Computed values

With MACE-MPA-0 (machine-learned potential), we obtain for Cu5Ta (#12) a shear modulus (VRH average) of 38.20 GPa, a VRH-averaged elastic modulus E of 105.2 GPa, a ΔE (vs. P4/mmm phase) of 43.07 meV/atom, a ν_VRH of 0.377, an aggregate compressional wave velocity VP of 4.284 km/s and a vt (polycrystal) of 1.901 km/s.